Computed values

formula; space group; case; method; remark; result
Mg4ZnCdO6; #12; -; OFR2; -; "directionally averaged hole effective mass (harmonic mean) 1.437 m_e; mixing enthalpy with respect to Immm Mg2CdO3 and Immm Mg2ZnO3 7.600 meV/atom"
AuSn; #139; -; WC; doubtful; Fermi velocity averaged over the Fermi surface 11.19 10⁵ m/s
Li2SrTiO4; I-42m; -; DFT-HSE06; -; electron band mass 2.44 m_e
Sb4S4I3Cl; #8; -; rVV10; -; mean atomic volume 30.8 Å³ per atom
FeRh2In; P4/mmm; -3% uniaxial strain along [100]; N12; -; net spin moment 1.03 Bohr magnetons per atom
K2ZrWO6; #225; -; DFT-PBEsol; -; "ν_VRH 0.248; polycrystalline longitudinal sound velocity 7.534 km/s; S-wave velocity of the polycrystalline material 4.359 km/s; Debye temperature from elastic wave velocities 611.7 K"
Nb2Ga5Pd; #21; -; DFT-PBEsol; -; mean atomic volume 15.5 Å³ per atom
VAl; #11; -; LAK; -; "electronic density of states near the Fermi level (within about 0.2 eV) 0.555 states/eV per atom; Fermi velocity averaged over the Fermi surface 3.200 10⁵ m/s"
AuInSTe; #24; -; N12; -; ΔH_f -0.15 eV per atom
Ti6Sn2O; #164; -; DFT-r2SCAN; doubtful; electrical resistivity at 300 K 146.0 μΩ·cm
Cd2HgZnSe4; #8; ε_biax = -1.6% in the (001) plane; DFT-r2SCAN; -; "strain energy per atom 2.805 meV/atom; mean biaxial stress (tension positive) -1.032 GPa"
Ba3MoO6; C2/m; -; DFT-r2SCAN; -; electron band mass 0.88 m_e
Cs2PbCl2At2; I4/mmm; -2% uniaxial strain along [110]; B3LYP; -; calculated smallest valence-to-conduction band gap at the same k-point 3.449 eV
La4IrZn3; #123; -; r2SCAN+SOC; -; ΔH_f -0.42 eV per atom
Ti6SiAs; #200; -; PET-MAD-S 1.6 (machine-learned potential); -; ΔH_f -0.54 eV per atom
Sc6SbAs3Se2; #5; -; DFT-HSE06; -; ΔH_f -1.62 eV per atom